{"compound": "TiTa2Ru3", "space_group": "P4/mmm", "method": "DFT (r2SCAN)", "mean density of states in a window of roughly ±0.2 eV centred on E_F [states/eV per atom]": 0.859, "ħω_p (directional average) [eV]": 5.494, "ab-plane unscreened plasma frequency [eV]": 5.311, "unscreened plasma frequency along c [eV]": 5.842, "(ρλ)_avg over directions [10⁻¹⁶ Ω m²]": 7.810, "ρ_0λ within the basal plane [10⁻¹⁶ Ω m²]": 9.127}
{"compound": "elpasolite F₆InNaRb₂", "method": "DFT (LDA)", "volume per atom [Å³/atom]": 15.2}
{"compound": "GePdTi", "space_group": "F-43m, No. 216", "method": "DFT (LDA)", "remark": "without LO-TO splitting", "highest Γ-point phonon frequency [cm^-1]": 260}
{"compound": "AlCuNi", "space_group": "I4mm, No. 107", "method": "PET-OMat-S (machine-learned potential)", "polycrystalline shear modulus in the Voigt-Reuss-Hill approximation [GPa]": 39.75, "aggregate Young's modulus Y (VRH) [GPa]": 109.5, "C11 [GPa]": 159.6, "C12 [GPa]": 154.5, "C13 [GPa]": 132.3, "C33 [GPa]": 182.6}
{"compound": "wurtzite BP", "space_group": "P6₃mc, No. 186", "method": "DFT-PBEsol", "m_h* (harmonic average over directions) [m_e]": 0.363}
{"compound": "hcp Os", "method": "DFT-PBEsol", "a-axis lattice constant [angstrom]": 2.730, "unit-cell parameter c [angstrom]": 4.311, "theoretical density [g/cm^3]": 22.71, "mean NN distance [angstrom]": 2.670, "experimental value": "a = 2.73, c = 4.31 Å (hcp, 298 K), density 22.59 g/cm³ (hcp, 298 K)"}
{"compound": "NbRuSi2", "space_group": "I-4m2", "method": "DFT-PBEsol", "mean density of states in a window of roughly ±0.2 eV centred on E_F [states/eV per atom]": 0.791, "average electron speed at the Fermi level [10⁵ m/s]": 3.751}
{"compound": "MgO", "space_group": "Fm-3m", "system": "+4.5% shear strain between [001] and [110]", "method": "DFT-PBEsol", "bulk elastic modulus [GPa]": 158, "experimental value": "unstrained MgO (periclase, Fm-3m): bulk modulus 162.2 GPa"}